Formula & Symmetry & System & Theory & Remark & Result \\
\hline
SiAl2 & P-3m1 & in the GaAl2 lattice & DFT-PBEsol & doubtful & mean Fermi velocity ⟨vF⟩ 12.65 10⁵ m/s \\
ScIn3O6 & R3 & - & PET-OMat-S (machine-learned potential) & without LO-TO splitting & highest optical phonon frequency at Γ 582 1/cm \\